Within r²SCAN with HSE06 band edges, Mg<sub>Sc</sub> in Al<sub>3</sub>ScN<sub>4</sub> in Cm, #8 is found to have a N<sub>unpaired</sub> (q = 0) of 1 and a N<sub>unpaired</sub> (q = -1) of 0.00.
N vacancy in ZnC6H2O4N2·2H2O in P-1 was studied in r²SCAN+rVV10 with HSE06 band edges (remark: further charges may be stable), where its 0–0 transition energy for hole capture starting from charge state -1 equals 2.33 eV, its lattice relaxation energy for hole capture by the -1 charge state equals 0.66 eV, its avg. phonon energy (h⁺ capture at q = -1) equals 129 meV, its classical hole capture barrier (q = -1) equals 1.07 eV, its emission peak energy for radiative hole capture in charge state -1 equals 1.68 eV and its PL FWHM (300 K, hole capture, initial charge -1) equals 0.69 eV.
Within r²SCAN with HSE06 band edges, F<sub>O</sub> in LiCsSO<sub>4</sub> in Pnma, #62 (site 4c at 0.04 0.25 0.58, in the growth that favours it most) (remark: The perfect crystal gains by a distortion that a defect or a carrier set off in another calculation, so it is probably unstable at 0 K, and these numbers are for the undistorted form) is found to have an E<sub>form</sub> (E<sub>F</sub> at midgap) of 1.49 eV.
Ir3Se8 in R-3 was studied in r2SCAN, where its N(E<sub>F</sub>) including spin-orbit coupling equals 0.40 per eV per atom.
Within HSE06, the (F<sub>O</sub>–v<sub>Ge</sub>) defect complex in argutite (GeO<sub>2</sub>) (remark: F_O–v_Ge(+2) can rearrange into a lower defect; the host may rearrange around F_O–v_Ge(+2); a lower state of F_O–v_Ge(+2) may be missing; F_O–v_Ge can rearrange into a lower defect; shallow levels aren't counted) is found to have an upper limit of the stable charge-state range of 2 e.
Within r²SCAN+rVV10 with HSE06 band edges, N<sub>S</sub> in HfS<sub>2</sub> in R-3m, #166 (site 6c at 0 0 0.21) (remark: further charges may be stable) is found to have a N<sub>unpaired</sub> (q = 0) of 1 and a N<sub>unpaired</sub> (q = -1) of 0.00.
V<sub>O</sub> in orthorhombic ZrSrO<sub>3</sub> in Pnma, #62 (site 4c at 0.48 0.25 0.57, in the growth that favours it most) was studied in r²SCAN with HSE06 band edges (remark: further charges may be stable), where its formation energy at the VBM for charge state +2 equals -7.01 eV, its formation energy at the VBM for charge state +1 equals -3.41 eV and its formation energy at the VBM for charge state 0 equals 1.15 eV.
Within r²SCAN with HSE06 band edges, N<sub>O</sub> in TmRbP<sub>4</sub>O<sub>12</sub> in P2<sub>1</sub>/c, #14 (site 4e at 0.27 0.05 0.6) (remark: further charges may be stable; 4f levels left out) is found to have a transition level ε(0/−1) measured from the VBM of 2.62 eV and a transition level ε(0/−1) measured down from the CBM of 4.96 eV.